Within PBEsol at r2SCAN's lattice, a Si_Y-Ca_Y pair in C-type Y₂O₃ (charge state 0, C1 symmetry) is found to have an average distance between the defect Si atom and 4 neighboring O atoms of 1.699 angstrom. Within RPBE at r2SCAN's lattice, Ca on Ga's site next to Si on Ga's site in beta-Ga2O3 in C2/m (charge 0, at a 6-fold site of Ga and a 4-fold site of Ga, C1 symmetry) is found to have an average distance between the defect Si atom and 4 neighboring O atoms of 1.649 angstrom. Si on In's site next to a vacancy of In in bixbyite In2O3 in Ia-3 (charge -2, C1 symmetry) was studied in PBEsol at r2SCAN's lattice, where its average distance between the defect Si atom and 4 neighboring O atoms equals 1.685 angstrom. A Si_Zr-Ge_Zr pair in m-ZrO₂ (charge state +1, C1 symmetry) was studied in RPBE at r2SCAN's lattice, where its average distance between the defect Si atom and 4 neighboring O atoms equals 1.674 angstrom. Within RPBE at r2SCAN's lattice, the point defect Si_La in hexagonal La₂O₃ in P3̄m1 (defect charge +1, pseudo-C_3v configuration) is found to have an average distance between the defect Si atom and 4 neighboring O atoms of 1.670 angstrom.